Computed values

In<sub>2</sub>Te<sub>3</sub> in I4<sub>1</sub>md by DFT-LDA (remark: doubtful: it includes the strain energy of another functional's geometry) -> E<sub>form</sub> -0.20 eV per atom [expt.: In2Te3 (F-43m): formation enthalpy -47.4 kcal/mol, or -0.411 eV/atom (298 K, combustion calorimetry)]
B<sub>2</sub>LaTi<sub>2</sub> in I4/mmm by PBEsol+DMFT -> maximum dynamically screened moment of a d shell in the paramagnetic state 0.187 Bohr magnetons, maximum instantaneous local moment of a d shell 1.578 Bohr magnetons, quasiparticle mass enhancement 1.173
AlNaSe<sub>2</sub> in I4/mcm by PET-MAD-S 1.6 (machine-learned potential) -> E<sub>form</sub> -1.22 eV per atom
Ga<sub>2</sub>Lu<sub>3</sub>Mg<sub>3</sub>Ni in P-62m by PET-OMat-S (machine-learned potential) -> E<sub>form</sub> -0.40 eV per atom
Cd<sub>5</sub>MgTe<sub>6</sub> in P3m1, in the unit cell of MgZn<sub>5</sub>Te<sub>6</sub> by HSE06 hybrid DFT -> calculated minimum vertical band gap 2.306 eV
Cd<sub>2</sub>HgS<sub>2</sub>Te in I-4m2 by Stillinger-Weber (force field) -> stiffness matrix element C44 31.57 GPa, Hill-averaged Poisson ratio 0.299, aggregate compressional wave velocity V<sub>P</sub> 3.789 km/s, transverse elastic wave velocity in the polycrystal 2.029 km/s, Debye temperature Θ<sub>D</sub> from the average sound velocity 222.9 K
Br<sub>2</sub>CSe<sub>4</sub> in Pna2<sub>1</sub>, 1 GPa by HSE06+D3(BJ) -> calculated bandgap energy 2.11 eV
CdGeSe<sub>4</sub>Zn in I-4 by TASK -> CBM effective mass 0.24 m_0
α-Fe<sub>2</sub>O<sub>3</sub>, 10 GPa by optB88-vdW+SOC (remark: doubtful: the result may owe much to the strain of another method's geometry) -> mean density of states in a window of roughly ±0.2 eV centred on E<sub>F</sub> 0.786 states/eV per atom, largest on-site spin moment 0.923 Bohr magnetons, maximum absolute local orbital moment 0.039 Bohr magnetons [expt.: Fe2O3 (α, corundum, R-3c) at ambient pressure: ordered moment 5 μB (for Fe, approximate, neutron diffraction)]
Ca2HfTiO6 in I4/m, +1.6% uniaxial strain along [100] by vdW-DF2 -> V/N 12.9 Å3/atom
PbPt<sub>10</sub>Sn in Pmmm by WC -> calculated bandgap energy 0.00 eV
Au<sub>2</sub>PbS<sub>4</sub>Si in I222 by HSE06 hybrid DFT -> V/N 25.3 Å3/atom